DFT results

## fluorinated ($\bar{1}$11) surface of monoclinic HfO$_2$ with 18.3 F atoms per nm², surface Hf atom (bonded to 3 O and 4 F, and to S of the adsorbate; 2.1 Å below the adsorbate-free surface's top heavy atom) beside intact adsorbed H2S, areal coverage of 0.76 per square nanometer
r2SCAN ΔSCF on r2SCAN+rVV10 geometries results
remark: its lab check passed, but had no case like this; the surface is metastable, as it has a lower form; its calibration, in a metal, may not carry over; a bond of the surface opens; less sure for a transition metal in a compound
binding energy E$_b$ of the hafnium 4f7/2 level with respect to the vacuum level of the surface without adsorbates (calibrated to one measured line): 24.75 eV